r2SCAN+D3(BJ) gives tetragonal ScVSi (space group No. 129) a volume of 16.3 Å3/atom.
TASK gives Mg3SnTe4 (space group P4/mmm) a hole effective mass (harmonic mean over directions) of 0.077 mₑ.
HSE06 gives cubic Hf$_4$Au$_4$InGa$_3$ (space group No. 215) (at 3 GPa) a minimum optical phonon frequency ω$_{min}$ at the Γ point (imaginary modes negative) of 86.69 cm⁻¹.
PET-MAD-S 1.6 (machine-learned potential) predicts that hexagonal TiRhPt (space group No. 194) has a bulk modulus B of 198 GPa.
BEEF-vdW gives trigonal In$_2$GaAlSb$_4$ (space group No. 156) a formation enthalpy of -0.10 eV/atom.
r²SCAN predicts that Sc6WO12 (space group R-3) (+1.8% shear strain between [1-100] and [0001]) has an elastic strain energy of 1.149 meV per atom and a shear component of the stress tensor of 1.807 GPa.
LDA+SOC gives trigonal Th$_2$As$_2$Se (space group No. 164) a formation enthalpy of -1.22 eV/atom.
r²SCAN predicts that Y3AgAl3Si2 (space group P-62m) has a ρ$_{ab}$ (phonon-limited, 300 K) of 45.14 μΩ·cm, a phonon-limited resistivity along the c axis at room temperature of 79.93 μΩ·cm, a λ$_{ep}$ of 0.525 and an electron mean free path at room temperature of 4.645 nm.
HSE06 predicts that orthorhombic TiGe (space group No. 63) (at the lattice parameters of ZrGe) has a density of states N(E) averaged over approximately E$_F$ ± 0.2 eV of 0.498 states/eV per atom and a mean Fermi velocity ⟨v$_F$⟩ of 3.058 10⁵ m/s.
MACE-MPA-0 (machine-learned potential) predicts that monoclinic Mg$_3$Zn$_2$Se$_5$ (space group No. 12) (remark: without LO-TO splitting) has a highest optical phonon frequency at Γ of 249 cm⁻¹.
PET-OMAD-S (machine-learned potential) gives rhombohedral CuSn$_2$Sb (space group No. 160) a G$_{Hill}$ of 18.19 GPa, a Hill Young's modulus E$_H$ of 49.65 GPa, an elastic stiffness constant C$_{11}$ of 78.84 GPa, an elastic stiffness constant C$_{12}$ of 48.22 GPa, an elastic stiffness constant C$_{13}$ of 51.43 GPa and an elastic stiffness constant C$_{33}$ of 94.54 GPa.
HSE06 predicts that tetragonal BaCuCrAs2 (space group I-4m2) has a volume of 22.4 Å3/atom.